Ge2OsI6 (C2/m, no. 12); r2SCAN+rVV10; magnetic moment: 0.00 μB per atom
TeSe2 (C2/m, no. 12); r2SCAN+D4; magnetic moment: 0.00 μB per atom
TlCoF6 (P-1, no. 2); HSE06; calculated energy band gap: 3.74 eV
Na2CoS2 (P-4m2, no. 115); r2SCAN; enthalpy of formation: -0.90 eV/atom